LDA predicts that manganese incorporated on the niobium sublattice (Mn$_\text{Nb}$) (site 2 of 2) in niobium trisulfide-I in P$\bar{1}$, triclinic (1 in every 8 substituted) has a total magnetic moment per cell of 4 μ_B and a maximum site-projected spin moment of 3.666 μ_B.